First-principles data

When a surface Al atom (bonded to 3 O, and to O of the adsorbate; 0.3 Å above the adsorbate-free surface's top heavy atom) beside reacted hexafluoroacetylacetone (enol) (split into C5HF6O2 (on Al) and H (on O)) on clean α-Al2O3(0001) surface (coverage 0.73 per nm²) is calculated with PBEsol ΔSCF on r2SCAN+rVV10 geometries (remark: its lab check passed, but had no case like this; its calibration, in a metal, may not carry over; other products may be lower), the core-level Al 2p3/2 binding energy (from the vacuum level of the adsorbate-free surface, calibrated to one measured line) is 78.79 eV.